formula  space group  case  theory  remark  result
rhombohedral LAO  R-3c  N incorporated on the O sublattice, net spin 1 μB at charge 0 and 0 μB at charge -1  DD-r2SCAN  from an extrapolated curve; such barriers missed their lab check, and real ones can be far lower  classical capture barrier from the configuration-coordinate curves (hole capture at charge -1) 0.58 eV
monoclinic HfO2  P21/c  Ti on Hf's site next to interstitial N, net spin 0 μB at charge -1 and 1 μB at charge -2, in a metastable form at charge -1  HISS  one charge is never the lowest (negative U); such barriers missed their lab check, and real ones can be far lower  classical capture barrier from the configuration-coordinate curves (electron capture at charge -1) 0.39 eV; Marcus capture barrier (electron capture at charge -1) 0.43 eV
wurtzite ZnO  P63mc  Ni on Zn's site, net spin 3 μB at charge +1 and 2 μB at charge 0  HISS  from an extrapolated curve; such barriers missed their lab check, and real ones can be far lower  classical capture barrier from the configuration-coordinate curves (electron capture at charge +1) 0.38 eV
bixbyite yttria  -  N incorporated on the O sublattice, net spin 1 μB at charge +2 and 0 μB at charge +1  DD-r2SCAN  one charge is never the lowest (negative U); the spin is unsure; such barriers missed their lab check, and real ones can be far lower  classical capture barrier from the configuration-coordinate curves (electron capture at charge +2) 1.81 eV; Marcus capture barrier (electron capture at charge +2) 1.31 eV
magnesium oxide  -  Re incorporated on the Mg sublattice, net spin 2 μB at charge +1 and 1 μB at charge 0  DD-r2SCAN  the carrier changes its orbital on the way; from an extrapolated curve; such barriers missed their lab check, and real ones can be far lower  classical capture barrier from the configuration-coordinate curves (electron capture at charge +1) 0.48 eV
monoclinic IGZO  P2/m  Sn-Li pair (Sn_In–Li_Zn), with its cations ordered, on the In site with 6 O neighbours at a mean 2.19 Å, net spin 2 μB at charge +2 and 1 μB at charge +1  HISS  the pair isn't bound at some charges; such barriers missed their lab check, and real ones can be far lower  classical capture barrier from the configuration-coordinate curves (hole capture at charge +1) 0.13 eV
gallium nitride  -  vacancy-Cd pair (Va_Ga–Cd_Ga), net spin 2 μB at charge -2 and 1 μB at charge -3  HISS  the pair isn't bound at some charges; such barriers missed their lab check, and real ones can be far lower  classical capture barrier from the configuration-coordinate curves (electron capture at charge -2) 0.19 eV; Marcus capture barrier (electron capture at charge -2) 0.22 eV; Marcus capture barrier (hole capture at charge -3) 1.19 eV
zinc-blende GaAs  F-43m  Ir on Ga's site, net spin 0 μB at charge +2 and 1 μB at charge +1  HSE  from an extrapolated curve; such barriers missed their lab check, and real ones can be far lower  classical capture barrier from the configuration-coordinate curves (electron capture at charge +2) 1.75 eV
β-silicon nitride  P6_3/m  vacancy-Ti pair (Va_N–Ti_Si), on the N site with 3 Si neighbours at a mean 1.73 Å, net spin 1 μB at charge 0 and 0 μB at charge -1  r²SCAN  such barriers missed their lab check, and real ones can be far lower  classical capture barrier from the configuration-coordinate curves (electron capture at charge 0) 1.20 eV; Marcus capture barrier (electron capture at charge 0) 1.20 eV; classical capture barrier from the configuration-coordinate curves (hole capture at charge -1) 0.90 eV; Marcus capture barrier (hole capture at charge -1) 0.71 eV
HZO  Pc  H-W pair (H_i–W_Hf), net spin 2 μB at charge +1 and 1 μB at charge 0, in a metastable form at charge +1  HISS  a lower electronic state was found; one vibration describes it poorly; such barriers missed their lab check, and real ones can be far lower  classical capture barrier from the configuration-coordinate curves (electron capture at charge +1) 0.01 eV; Marcus capture barrier (electron capture at charge +1) 0.07 eV
4H-silicon carbide  P6_3mc  vacancy-N pair (Va_C–N_C), on the hexagonal site of C and the quasi-cubic site of C, net spin 1 μB at charge 0 and 0 μB at charge -1  HISS  such barriers missed their lab check, and real ones can be far lower  classical capture barrier from the configuration-coordinate curves (electron capture at charge 0) 0.21 eV; Marcus capture barrier (electron capture at charge 0) 0.20 eV; Marcus capture barrier (hole capture at charge -1) 1.53 eV
diamond cubic Si  Fd-3m  As on Si's site next to Sb on Si's site, net spin 0 μB at charge +2 and 1 μB at charge +1  HISS  the pair isn't bound at some charges; such barriers missed their lab check, and real ones can be far lower  classical capture barrier from the configuration-coordinate curves (hole capture at charge +1) 0.92 eV